r2SCAN run on palladium at the coincidence-lattice interface between the (110) face of Mo and the (001) face of TiN, solute coverage 1 atom per 0.84 nm², 12:10 coincidence cell, 26.2° rotation, TiN strained -1.9% and -4.1% (remark: this method missed its lab check; an idealized interface, with no sites tried inside the TiN; the fracture surfaces are metastable) finished: Rice-Wang change in the work of separation per solute atom (negative if embrittling) (solute on the Mo fracture surface) = -0.72 eV, change in the work of separation per area (solute on the Mo fracture surface) = -0.14 J/m²
PBEsol run on Sn at the Σ13 (314̄0)[0001] symmetric tilt grain boundary in hcp Ru, one solute per 0.83 nm² of boundary area (remark: only its sign in r2SCAN was checked against measurements) finished: Rice-Wang change in the work of separation per solute atom (negative if embrittling) (solute left where the cleavage finds it) = -1.35 eV
PBEsol run on Bi at the Σ9 (114)[1-10] symmetric tilt grain boundary in fcc Cu, one solute atom per 1.08 nm² (remark: only its sign in r2SCAN was checked against measurements) finished: Rice-Wang change in the work of separation per solute atom (negative if embrittling) (solute at its most stable site on either fracture surface) = -1.88 eV
r2SCAN run on Ti replacing Ni at the coincidence heterointerface of NiAl(110) and the Ta-terminated (0001) face of WC-prototype TaN, solute coverage 1 atom per 1.51 nm², 13:20 coincidence cell, 16.1° rotation, TaN strained 1.5% and -0.6% (remark: this method missed its lab check; an idealized interface, with no sites tried inside the TaN; the host has moments that may be an artifact; the conductor would break within itself first) finished: Rice-Wang change in the work of separation per solute atom (negative if embrittling) (solute on the NiAl fracture surface) = 0.12 eV, change in the work of separation per area (solute on the NiAl fracture surface) = 0.01 J/m²
PBEsol run on F at the coincidence interface of Ru(0001) with Ti(0001), one solute atom per 1.01 nm², matched at 16:13 surface cells, rotated by 13.9°, Ti strained by 2.2% and 2.2% (remark: the same calculation in r2SCAN missed its lab check; an idealized interface, with no sites tried inside the Ti; a lower structure may exist; a lower, rearranged form isn't counted; the conductor would break within itself first) finished: Rice-Wang change in the work of separation per solute atom (negative if embrittling) (solute on the Ru fracture surface) = 0.32 eV
RPBE run on Sn at the Σ3 (111)[1-10] symmetric tilt grain boundary in bcc W, one solute atom per 0.70 nm² (remark: only its sign in r2SCAN was checked against measurements) finished: Rice-Wang change in the work of separation per solute atom (negative if embrittling) (solute left where the cleavage finds it) = -1.84 eV
PBEsol run on Ti-doped Σ11 (332)[11̄0] symmetric tilt grain boundary in fcc Al, one solute per 1.12 nm² of boundary area (remark: only its sign in r2SCAN was checked against measurements; may depend on the cell's size) finished: Rice-Wang change in the work of separation per solute atom (negative if embrittling) (solute left where the cleavage finds it) = 0.58 eV
PBEsol run on Mn incorporated on the Si sublattice where Si-terminated CoSi₂(111) meets N-terminated WC-type TaN(0001) in a coincidence lattice, solute coverage 1 atom per 0.86 nm², 7:12 coincidence cell, 10.9° rotation, TaN strained -2.2% and -2.2% (remark: the same calculation in r2SCAN missed its lab check; an idealized interface, with no sites tried inside the TaN; a lower structure may exist; the clean interface may be only metastable; the conductor would break within itself first; the fracture surfaces are metastable) finished: Rice-Wang change in the work of separation per solute atom (negative if embrittling) (solute on the TaN fracture surface) = 0.16 eV
RPBE run on Mn on the Si site at the coincidence interface between B20 CoSi(001) and Ti-terminated TiN(111), solute coverage 1 atom per 1.15 nm², 6:15 coincidence cell, 0° rotation, TiN strained 1.5% and -2.4% (remark: the same calculation in r2SCAN missed its lab check; an idealized interface, with no sites tried inside the TiN; the interface was relaxed in a higher electronic state; the conductor would break within itself first) finished: Rice-Wang change in the work of separation per solute atom (negative if embrittling) (solute on the TiN fracture surface) = 1.96 eV
r2SCAN run on interfacial Cr at coincident Ru(0001)/TaN(0001) (WC type, Ta-terminated), solute coverage 1 atom per 1.01 nm², 16:13 coincidence cell, 13.9° rotation, TaN strained 2.2% and 2.2% (remark: this method missed its lab check; an idealized interface, with no sites tried inside the TaN; the host has moments that may be an artifact; the conductor would break within itself first) finished: Rice-Wang change in the work of separation per solute atom (negative if embrittling) (solute on the TaN fracture surface) = 0.02 eV, change in the work of separation per area (solute on the TaN fracture surface) = 0.00 J/m²
RPBE+D4 run on Al substituting for Ni at the coincidence interface of Pnma NiSi(010) with two sheets of graphene, 1 solute atom/1.13 nm², supercell matching 4:21 surface cells, rotation θ = 12.6°, ε(graphene) = 2.4%, 1% (remark: the same calculation in r2SCAN missed its lab check; an idealized interface, with no sites tried inside the graphene; its dispersion energy is unsure; its electronic state is unsure) finished: Rice-Wang change in the work of separation per solute atom (negative if embrittling) (solute on the graphene fracture surface) = 2.88 eV
RPBE run on As substituting for Si at the coincidence interface of Si-terminated NiSi2(111) with N-terminated TiN(111), one solute atom per 0.88 nm², matched at 7:12 surface cells, rotated by 10.9°, TiN strained by -2.8% and -2.8% (remark: the same calculation in r2SCAN missed its lab check; an idealized interface, with no sites tried inside the TiN; the conductor would break within itself first; the fracture surfaces are metastable) finished: Rice-Wang change in the work of separation per solute atom (negative if embrittling) (solute on the NiSi2 fracture surface) = -1.25 eV
r2SCAN run on P-for-Sc substitution at the CSL interface of Al₃Sc(111) and N-terminated TiN(111), solute coverage 1 atom per 0.87 nm², 1:4 coincidence cell, 0° rotation, TiN strained -3.4% and -3.4% (remark: this method missed its lab check; an idealized interface, with no sites tried inside the TiN; the conductor would break within itself first) finished: Rice-Wang change in the work of separation per solute atom (negative if embrittling) (solute on the Al3Sc fracture surface) = -0.38 eV, change in the work of separation per area (solute on the Al3Sc fracture surface) = -0.07 J/m²